[r²SCAN with spin–orbit coupling] molybdenum boride (Mo₃B₂) (P4/mbm) (remark: not checked against measurements): electron-phonon coupling strength λ = 0.670, transport electron-phonon coupling constant λ_tr along a = 0.667, λ_tr,c = 0.698, logarithmically averaged phonon energy ħω_log = 26.5 meV
[HSE06-D3(BJ)//r²SCAN+rVV10] amorphous SiO2 with 4.1 OH per nm², reaction [CH3O3S]* + MoCl5 → Cl* + [CH3O3S]MoCl4 at a full inhibitor layer of methanesulfonic acid (bound by MeSO3H + OH* → CH3SO3* + H2O; 3.4 per nm²), 1.45 nm² cell (remark: not checked against measurements; a structure isn't fully relaxed; from a constrained structure, not a true saddle; one patch of a glass that a learned potential made; the slab has a lower form): transition-state energy relative to the separated reactants = 0.41 eV, surface reaction barrier starting from the adsorbed state = 1.22 eV
[ωB97M-V//ωB97X-D3(BJ)] bimolecular gas-phase exchange GeCl₄ + Al(C₂H₅)₃ → GeCl₃CH₂CH₃ + Al(C₂H₅)₂Cl: quantum tunnelling correction factor at 100 °C from the Eckart model for the highest transition state = 1, quantum tunnelling correction factor at 200 °C from the Eckart model for the highest transition state = 1, quantum tunnelling correction factor at 300 °C from the Eckart model for the highest transition state = 1, quantum tunnelling correction factor at 400 °C from the Eckart model for the highest transition state = 1
[LAK on r²SCAN geometries] β-phase Ga₂O₃ (C2/m) doped on Ga sites to Ti/(Ti + Ga) = 2.5 at.% (9.5×10²⁰ Ti atoms/cm³), periodic array of neutral dopants, site beside 6 O, at the undoped r2SCAN lattice, no spin-orbit coupling (remark: the same calculation in HSE06 missed its lab check; dopant states pin the Fermi level, so the carrier count is an estimate): BM shift (undoped host, RBA, same electron density n) = 0.127 eV, optical effective mass m*_opt from rigidly filling the undoped host's conduction band with as many electrons = 0.287 mₑ, unscreened intraband plasma energy ħω_p of the dopant-free host with the Fermi level rigidly shifted to the same electron density = 0.371 eV
[RPBE on r²SCAN geometries] nickel germanide (NiGe) (Pnma), glide by [100] on the (010) slip plane, between atomic planes 1.72 Å apart, axes b < a < c (remark: not checked against measurements): γ_us (normal relaxation only) = 1426 mJ/m²
[ωB97M-V//PBE0-D3(BJ)] gas-phase reaction GaCl2(OH) → GaCl(OH) + Cl (remark: not checked against measurements): BDE at 298 K = 407.2 kJ mol⁻¹, ΔG_rxn at 298 K and 1 bar = 367 kJ mol⁻¹, ΔG_rxn at 500 K and 1 bar = 340 kJ mol⁻¹, ΔG_rxn at 700 K and 1 bar = 313 kJ mol⁻¹
[DD-PBE0 on HSE06 geometries] α-Al₂O₃ (R-3c), Hᵢ–Si_Al complex, charge +1, spin 1/2, about C1 symmetry, nucleus: O with 1 Si at 1.84 Å, 3 Al at 1.91 to 2.01 Å and 1 H at 2.06 Å, 2.06 Å from the atom with the most spin (remark: this charge is never the stable one): isotropic hyperfine parameter a for ¹⁷O = -43.3 MHz, anisotropic ¹⁷O hyperfine coupling constant b (A∥ = a + 2b) = -7.77 MHz, net unpaired spin inside the atomic Voronoi polyhedron = 0.042 electrons
[transition-state theory on optB88-vdW//r²SCAN+rVV10] non-crystalline Si₃N₄ with 4.3 surface NH₂ and 4.3 surface NH per square nanometer, reaction N-H* + HfCl4 → N-HfCl3* + HCl at a full inhibitor layer of CF3COOH (bound by CF3COOH + NH2* → C2O2F3* + NH3; 3.4 per nm²), less one molecule per cell,, 1.16 nm² cell, gas at 10 Pa (remark: not checked against measurements; its edge-sharing tetrahedra may be unusually reactive; one patch of a glass that a learned potential made; the slab has a lower form; with estimated vibrations): Arrhenius E_a of the reaction from the adsorbed state at 250 °C = 0.90 eV, decadic logarithm of the rate coefficient in s⁻¹ for reaction out of the adsorbed state at 250 °C = 4.4, log10 of the rate constant of the reverse reaction in s⁻¹ at 250 °C = 11.1, k_B T² d ln k_des/dT for the gaseous product at 250 °C = 0.33 eV, log10 k_des (k_des in s⁻¹) for the gaseous product at 250 °C = 12.6, log10 of the reaction probability at 250 °C = -3.5
[scalar-relativistic r²SCAN] isolated neutral Co–Ge atom pair, lowest electronic state found, head-on collision, by centre-of-mass energy (remark: not checked against measurements): classical turning point at 300 eV = 0.774 Å, classical turning point at 1000 eV = 0.547 Å, classical turning point at 3000 eV = 0.3863 Å
[transition-state theory on rev-vdW-DF2//r²SCAN+rVV10] bare Ru(0001), reaction Hf(OtBu)4 → Hf(OtBu)3* + OtBu* (Hf(OtBu)4 = tetrakis(tert-butoxo)hafnium) at a full inhibitor layer of acetylacetone (enol) (bound by Hacac → C5H7O2* + ½ H2; 2.5 per nm²), less one molecule per cell,, 1.57 nm² cell, gas at 10 Pa (remark: not checked against measurements; from a constrained structure, not a true saddle; the product can fall back, so it assumes a further step that takes 1 s; with estimated vibrations): log10 of the net rate per site in s⁻¹ at 150 °C, for this reaction in the absence of competing ones = -14.5, log10 of the net rate per site in s⁻¹ at 250 °C, for this reaction in the absence of competing ones = -15.1, log10 of the net rate per site in s⁻¹ at 350 °C, for this reaction in the absence of competing ones = -15.5
[r²SCAN-D4//ωB97X-D3(BJ)] the gas-phase dissociative electron attachment e⁻ + NHMe → CH3 + NH⁻, parent molecule: methylaminyl radical (remark: not checked against measurements): E_th (thermochemical, 0 K) = 2.92 eV
[HSE06-D3(BJ)//r²SCAN+rVV10] Si(100)-(2×1), with one H on each dimer atom, etch step (*Si)2(*SiH)SiF + HCl(g) → (*Si)2SiClF + *SiH2 (HCl breaking the Si-Si dimer bond), 1.18 nm² cell (remark: not checked against measurements): E_ads of the reactant prior to reaction (more negative = stronger binding) = -0.25 eV, E(product) − E(separated reactants) = -1.06 eV
[B2GP-PLYP-D3(BJ)//ωB97X-D3(BJ)] the gas-phase dissociative ionization e⁻ + SbEt → Sb⁺ + C2H5 + 2 e⁻ (remark: not checked against measurements; an atom's spin-orbit lowering may be too small): E_th (thermochemical, 0 K) = 10.49 eV
[RPBE on r²SCAN geometries] Cu-Al compound CuAl₂ (I4/mcm), Mo diffusion via vacancies, on Al's site, paired with a vacancy of Al (remark: the same calculation in r2SCAN missed its lab check): Q at fixed vacancy concentration = 0.80 eV
[r²SCAN+rVV10] MgO (100) surface, no adsorbates, reaction Mg* + Hdmae(g) → Mg(dmae)* + H* (on O) (dmae = 2-dimethylaminoethoxide) at a top Mg atom (originally bonded to 5 O), 1.41 nm² cell (remark: not checked against measurements): energy change on ligand uptake = -1.12 eV
[PBE0-D3(BJ)//ωB97X-D3(BJ)] the gas-phase dissociative electron attachment e⁻ + HOI → OH + I⁻ (remark: not checked against measurements): E_th (thermochemical, 0 K) = -1.02 eV